DFT results

Formula & Symmetry & Method & Modulus of rigidity [GPa] & E-modulus [GPa] \\
\hline
Na₂Hg₃In & P6̄m2, hexagonal & r2SCAN+rVV10 & 17 & 44 \\